Compound	Space group	Functional	Remark	Energy of mixing from Sr2SnO4 and Ba2SnO4 in the Cmce structure [meV/atom]
BaSrSnO4	Cmc21	hybrid DFT (HSE06)	doubtful: it includes the strain energy of another functional's geometry	15.15
Ba3SrSn2O8	Cm	PBE0	doubtful: it includes the strain energy of another functional's geometry	9.480